Computed values

When IrPt [R-3m] is calculated with r2SCAN+D4, the total magnetic moment per atom is 0.0 μ_B/atom.
When Cs4BaI6 [R-3c] is calculated with r2SCAN+rVV10, the total magnetic moment per atom is 0.0 μ_B/atom.
We ran r2SCAN+rVV10 on Y2ZnS4 [Pnma] and found that its total magnetic moment per atom is 0.0 μ_B/atom.
We ran r2SCAN on DyUN2 [R-3m] (remark: 4f moments left out) and found that its total magnetic moment per atom is 0.0 μ_B/atom.
We ran r2SCAN+rVV10 on Er2CdS4 spinel (remark: 4f moments left out) and found that its total magnetic moment per atom is 0.0 μ_B/atom.
We ran HSE06 on Ag7Zn(P2O7)4 [C2] (remark: the magnetic order is undecided) and found that its total magnetic moment per atom is 0.0 μ_B/atom.
We ran r2SCAN+rVV10 on Mg4CdSe5 [R3m] and found that its total magnetic moment per atom is 0.0 μ_B/atom.
When ilmenite-type lithium metaarsenate is calculated with r2SCAN, the total magnetic moment per atom is 0.0 μ_B/atom.
When Ru16GaSi15 [Fm-3m] is calculated with r2SCAN, the total magnetic moment per atom is 0.0 μ_B/atom.
We ran r2SCAN+rVV10 on Sb4SiSe8 [F-43m] and found that its total magnetic moment per atom is 0.0 μ_B/atom.
We ran r2SCAN+rVV10 on TlPm4Te3 [Cmmm] (remark: 4f moments left out) and found that its total magnetic moment per atom is 0.0 μ_B/atom.
We ran r2SCAN on Na2AgSb [Cmcm] and found that its total magnetic moment per atom is 0.0 μ_B/atom.